ZrGeTeSe3 [Cmc21], holes | HSE06 with spin–orbit coupling | highest power factor over relaxation time (300 K) 3.1 ×10¹⁰ W/(m K² s) | highest power factor over relaxation time (600 K) 8.3 ×10¹⁰ W/(m K² s) | highest power factor over relaxation time (900 K) 14 ×10¹⁰ W/(m K² s)
monoclinic Rb2TeSe4 [C2/m], free carriers (electrons) | HSE06 with spin–orbit coupling | highest power factor over relaxation time (with a coefficient of at least 100 microvolt per K, 300 K) 11 ×10¹⁰ W/(m K² s)